Simulation summary

- amorphous InGaZnO4, O atom (bonded to 1 In, 1 Ga and 2 Zn; to 1 In, 1 Ga and 1 Zn without the defect; 2.59 Å from the defect) at an O vacancy holding two H (charge 0; as two H on metals; the missing O was bonded to 2 Ga and 1 Zn; nearest metals Ga at 1.9 Å, Zn at 2.1 Å, Ga at 2.5 Å, Ga at 3.1 Å and Zn at 3.4 Å): r2SCAN (remark: such values missed their lab check; a learned potential made the glass) oxygen-17 quadrupolar coupling C_Q 3.80 MHz, asymmetry parameter of the nuclear quadrupole interaction 0.10
- non-crystalline In–Ga–Zn oxide with [In]:[Ga]:[Zn] = 5:1:6, O atom (bonded to 1 In, 1 Ga and 1 Zn; 2.96 Å from the defect) at an O vacancy holding one H (charge +1; as H on metal; the missing O was bonded to 1 In, 1 Ga and 1 Zn; nearest metals Ga at 1.8 Å, In at 2.0 Å, Zn at 2.8 Å, In at 3.4 Å and Zn at 3.7 Å): HSE06 on r2SCAN geometries (remark: such values missed their lab check; a learned potential made the glass) oxygen-17 quadrupolar coupling C_Q 4.12 MHz
- amorphous oxide of In and Ga in the atomic ratio 3:1, O atom (bonded to 3 In and 1 Ga at 1.91 to 2.29 Å), sample 2, generated by quenching, no defect introduced: r2SCAN (remark: such values missed their lab check; a learned potential made the glass) oxygen-17 quadrupolar coupling C_Q -2.44 MHz, asymmetry parameter of the nuclear quadrupole interaction 0.55
- amorphous oxide of In and Ga in the atomic ratio 1:2, O atom (bonded to 1 In and 2 Ga; 3.18 Å from the defect) at an O vacancy (charge 0; the missing O was bonded to 1 In and 2 Ga; nearest metals Ga at 1.6 Å, Ga at 1.8 Å, In at 2.2 Å, Ga at 3.2 Å and Ga at 3.5 Å): HSE06 on r2SCAN geometries (remark: such values missed their lab check; a learned potential made the glass) oxygen-17 quadrupolar coupling C_Q 6.53 MHz
- non-crystalline In–Ga–Zn oxide with [In]:[Ga]:[Zn] = 2:1:1, O atom (bonded to 2 In, 1 Ga and 1 Zn; 3.41 Å from the defect) at an O vacancy (charge 0; the missing O was bonded to 1 In, 1 Ga and 2 Zn; nearest metals In at 1.5 Å, Ga at 1.8 Å, Zn at 1.8 Å, Zn at 2.8 Å and Ga at 3.7 Å): LAK on r2SCAN geometries (remark: such values missed their lab check; a learned potential made the glass) oxygen-17 quadrupolar coupling C_Q -2.58 MHz
- amorphous In-Zn oxide (In:Zn = 1:5), O atom (bonded to 1 In and 3 Zn at 1.92 to 2.11 Å), defect-free, quenched sample 1: r2SCAN (remark: such values missed their lab check; a learned potential made the glass) oxygen-17 quadrupolar coupling C_Q -1.95 MHz, asymmetry parameter of the nuclear quadrupole interaction 0.74
- non-crystalline In–Ga–Zn oxide with [In]:[Ga]:[Zn] = 2:3:1, O atom (bonded to 2 In and 2 Ga at 1.85 to 2.31 Å), sample 1, generated by quenching, no defect introduced: r2SCAN (remark: such values missed their lab check; a learned potential made the glass) oxygen-17 quadrupolar coupling C_Q -2.40 MHz, asymmetry parameter of the nuclear quadrupole interaction 0.30
- amorphous oxide of In and Zn in the atomic ratio 1:3, O atom (bonded to 2 In and 2 Zn; 2.45 Å from the defect) at an O vacancy holding one H (charge -1; as H on metal; the missing O was bonded to 1 In and 3 Zn; nearest metals In at 1.4 Å, Zn at 1.8 Å, Zn at 2.1 Å, Zn at 2.7 Å and Zn at 3.3 Å): HSE06 on r2SCAN geometries (remark: such values missed their lab check; a learned potential made the glass; it may ionize in a larger cell; metals trap two of the electrons, and in HSE06 such forms are almost never as stable as charge +1; the sign means little, as η is near 1) oxygen-17 quadrupolar coupling C_Q -1.67 MHz